Computed values

According to r²SCAN, the lanthanum zinc silicide LaZnSi (P-6m2, no. 187) has an energy of formation of -0.7 eV/atom.

According to r²SCAN+rVV10, Bi<sub>3</sub>Ba<sub>4</sub>Po<sub>5</sub> (P-3m1, no. 164) has an energy of formation of -1.2 eV/atom.

According to r²SCAN, LaAgSn<sub>2</sub> intermetallic (P4/mmm, no. 123) has an energy of formation of -0.5 eV/atom.

At the r²SCAN level, the gold rhodium sulfide AuRhS<sub>2</sub> (R-3m, no. 166) shows an energy of formation of -0.5 eV/atom.